Calculated properties

| Crystal | Case | Functional | Remark | Result |
|---|---|---|---|---|
| methyl-functionalized amorphous SiO2 (model of SiOCH) with 2.8 Si-CH3/nm² and 1.4 OH/nm² | reaction O-H* + Ru(EtCp)(dmpd) → O-Ru(dmpd)* + EtCpH (Ru(EtCp)(dmpd) = (2,4-dimethylpentadienyl)(ethylcyclopentadienyl)ruthenium), 1.45 nm² cell, gas at 10 Pa | transition-state theory on optB88-vdW//r2SCAN+rVV10 | r2SCAN+rVV10 missed its lab check on sticking probabilities; one patch of a glass that a learned potential made; the slab may have a lower form | log10(net TOF / s⁻¹) at 150 °C, without competing reactions -14.3; log10(net TOF / s⁻¹) at 250 °C, without competing reactions -11.0; log10(net TOF / s⁻¹) at 350 °C, without competing reactions -8.6; log10(net TOF / s⁻¹) at 450 °C, without competing reactions -6.9 |
| bare Mo(110) | reaction [C7H5O2]* + MoCl5 → Cl* + [C7H5O2]MoCl4* at a full inhibitor layer of benzoic acid (bound by PhCOOH → C7H5O2* + ½ H2; 2.0 per nm²), 1.54 nm² cell, gas at 10 Pa | transition-state theory on r2SCAN+rVV10 | not checked against measurements; a higher saddle may lie on the way; no saddle was found; the product can fall back, so it assumes a further step that takes 1 s; the products lie above the transition state; with estimated vibrations | log10(net TOF / s⁻¹) at 250 °C, without competing reactions -4.2; log10(net TOF / s⁻¹) at 400 °C, without competing reactions -3.3; log10(net TOF / s⁻¹) at 550 °C, without competing reactions -2.9 |
| amorphous HfO2 with 6.7 OH per 100 Å² of surface | reaction O-H* + HfCp(OMe)3 → O-Hf(C5H5)(OMe)2* + MeOH (HfCp(OMe)3 = (cyclopentadienyl)trimethoxohafnium) at a full inhibitor layer of (dimethylamino)trimethylsilane (bound by SiMe3(NMe2) + H* → SiC3H9* + C2H7N; 2.5 per nm²), less one molecule per cell,, 1.19 nm² cell, gas at 10 Pa | transition-state theory on optB88-vdW//r2SCAN+rVV10 | not checked against measurements; one patch of a glass that a learned potential made; with estimated vibrations | log10(net TOF / s⁻¹) at 150 °C, without competing reactions 0.5; log10(net TOF / s⁻¹) at 250 °C, without competing reactions 0.1; log10(net TOF / s⁻¹) at 350 °C, without competing reactions -0.5 |
| bare Cu(111) surface | reaction [C4H9S]* + Ru(chd)(CO)3 → [C4H9S]Ru(chd)(CO)2* + CO (Ru(chd)(CO)3 = tricarbonyl(1,3-cyclohexadiene)ruthenium) at a full inhibitor layer of butanethiol (bound by BuSH → C4H9S* + ½ H2; 6.1 per nm²), 1.48 nm² cell, gas at 10 Pa | transition-state theory on rev-vdW-DF2//r2SCAN+rVV10 | not checked against measurements; from a constrained structure, not a true saddle; the final products' energy is unknown; with estimated vibrations | log10(net TOF / s⁻¹) at 150 °C, without competing reactions -87.7; log10(net TOF / s⁻¹) at 250 °C, without competing reactions -71.3; log10(net TOF / s⁻¹) at 350 °C, without competing reactions -60.1 |
| bare Ru(0001) surface | reaction Ru(tmm)(CO)3 → Ru(tmm)(CO)3* (between the inhibitors; Ru(tmm)(CO)3 = tricarbonyl(trimethylenemethane)ruthenium) at a full inhibitor layer of butyl(dimethylamino)dimethylsilane (bound by SiMe2(nBu)(NMe2) → SiC8H20N* + ½ H2; 1.9 per nm²), 1.57 nm² cell, gas at 10 Pa | transition-state theory on optB88-vdW//r2SCAN+rVV10 | not checked against measurements; from a constrained structure, not a true saddle; the inhibitors move aside, over an unknown barrier; the top may be a constrained point on the way into the layer; with estimated vibrations | log10(net TOF / s⁻¹) at 150 °C, without competing reactions 1.3; log10(net TOF / s⁻¹) at 250 °C, without competing reactions 0.7; log10(net TOF / s⁻¹) at 350 °C, without competing reactions 0.1 |
| amorphous Si3N4, surface groups: 4.3 NH2/nm² + 4.3 NH/nm² | reaction N-[C6H12BO2]* + Ru(EtCp)2 → N-Ru(EtCp)* + [C6H12BO2]EtCp (Ru(EtCp)2 = bis(ethylcyclopentadienyl)ruthenium) at a full inhibitor layer of pinacolborane (bound by HBpin + H* → BC6H12O2* + H2; 1.7 per nm²), 1.16 nm² cell, gas at 10 Pa | transition-state theory on ωB97M-V//r2SCAN+rVV10 | not checked against measurements; from a constrained structure, not a true saddle; its edge-sharing tetrahedra may be unusually reactive; one patch of a glass that a learned potential made; the final products' energy is unknown; the slab has a lower form; with estimated vibrations | log10(net TOF / s⁻¹) at 150 °C, without competing reactions -65.3; log10(net TOF / s⁻¹) at 250 °C, without competing reactions -53.1; log10(net TOF / s⁻¹) at 350 °C, without competing reactions -44.8 |
| (2×1) oxygen-covered W(110) surface (½ ML in threefold sites) | reaction MoO2Cl2 → MoO2Cl* + Cl*, 1.13 nm² cell, gas at 10 Pa | transition-state theory on r2SCAN+rVV10 | this method missed its lab check on sticking probabilities; a bond of the adsorbed molecule is much longer than in the gas; a lower path may exist; a structure isn't fully relaxed; other bonds change too; the product can fall back, so it assumes a further step that takes 1 s | log10(net TOF / s⁻¹) at 150 °C, without competing reactions 4.2; log10(net TOF / s⁻¹) at 250 °C, without competing reactions 4.0; log10(net TOF / s⁻¹) at 350 °C, without competing reactions 3.7; log10(net TOF / s⁻¹) at 450 °C, without competing reactions 3.3 |
| clean (100)-oriented TiN surface | reaction [C2H6N]* + Mo(CO)6 → [C2H6N]Mo(CO)5* + CO at a full inhibitor layer of bis(dimethylamino)dimethylsilane (bound by SiMe2(NMe2)2 → SiC4H12N* + C2H6N*; 1.1 per nm²), 1.78 nm² cell, gas at 10 Pa | transition-state theory on optB88-vdW//r2SCAN+rVV10 | not checked against measurements; an unconfirmed saddle; other bonds change too; with estimated vibrations | log10(net TOF / s⁻¹) at 150 °C, without competing reactions -19.6; log10(net TOF / s⁻¹) at 250 °C, without competing reactions -16.4; log10(net TOF / s⁻¹) at 350 °C, without competing reactions -14.2 |
| amorphous Al2O3 with 7.2 OH per 100 Å² of surface | reaction [C2H3O2]* + MoO2(acac)2 → acac* + [C2H3O2]MoO2(acac)* (MoO2(acac)2 = bis(acetylacetonato)dioxomolybdenum) at a full inhibitor layer of acetic acid (bound by AcOH + OH* → C2H3O2* + H2O; 5.4 per nm²), 1.11 nm² cell, gas at 10 Pa | transition-state theory on ωB97M-V//r2SCAN+rVV10 | not checked against measurements; a higher saddle may lie on the way; crowded by its periodic images; from a constrained structure, not a true saddle; one patch of a glass that a learned potential made; the product can fall back, so it assumes a further step that takes 1 s; the reference layer relaxed to a lower form; the slab has a lower form; with estimated vibrations | log10(net TOF / s⁻¹) at 150 °C, without competing reactions -25.6; log10(net TOF / s⁻¹) at 250 °C, without competing reactions -21.6; log10(net TOF / s⁻¹) at 350 °C, without competing reactions -19.6 |